DFT results

MgSc$_7$ (P$\bar{6}$m2, no. 187), +1.2% biaxial strain parallel to (0001)
functional: LDA
a-axis lattice constant: 6.486 Å
length of lattice vector c: 4.987 Å
calculated density: 3.098 g/cm3
mean NN distance: 3.112 Å
distance from magnesium to the closest atom in its first coordination shell: 3.131 Å
maximum first-shell Mg–neighbour separation r$_{max}$: 3.243 Å

Zn$_2$SSe (P$\bar{4}$m2, no. 115)
functional: PBEsol
ΔE relative to P3m1: -5.80 meV/atom

Ge5Si (P-3m1), -2% biaxial strain in the (0001) plane
functional: PBEsol
volume per atom: 21.7 Å3/atom

NbSn$_3$O$_8$ (R$\bar{3}$m, no. 166), P = 2.5 GPa
functional: r2SCAN+rVV10
remark: doubtful: the average over energy may be far from the value at the Fermi level itself, and can even change the other way
density of states N(E) averaged over approximately E$_F$ ± 0.4 eV: 0.248 states/eV per atom

C$_5$Si$_3$ (P3m1, no. 156)
functional: r2SCAN
density of states N(E) averaged over approximately E$_F$ ± 0.2 eV: 0.147 states/eV per atom

CaLa2HfZn4 (R-3m), +1% uniaxial strain along [0001]
functional: PBE
volume per atom: 23.7 Å3/atom

TaMoN$_2$ (P$\bar{6}$m2, no. 187)
functional: PET-OMAD-S (machine-learned potential)
remark: without LO-TO splitting
highest-frequency Γ mode without LO–TO splitting: 575 cm^-1

LiAu7O4 (C2/m)
functional: mBJ
calculated lowest direct bandgap: 0.824 eV

Ge$_2$BiSbTe$_5$ (R3m, no. 160), +4.5% [11$\bar{2}$0]/[0001] shear strain
functional: optB88-vdW
total energy per atom referenced to zero strain: 1.770 meV/atom
τ: 0.299 GPa

HfRuN$_2$ (P4/mmm, no. 123)
functional: PBEsol
total magnetic moment per atom: 0.10 μB per atom

Na2Li2TeSe (R3m)
functional: LDA
effective mass of electrons: 0.26 m0

L12 LiAl$_3$, ε_[111] = +1.5%, uniaxial
functional: r2SCAN
wavenumber of the lowest-lying optical phonon at the Brillouin zone centre (negative if imaginary): 219.5 cm^-1